Computed values

ScAl3SiC4 (P3m1) was studied in r²SCAN, where its formation enthalpy equals -0.39 eV/atom.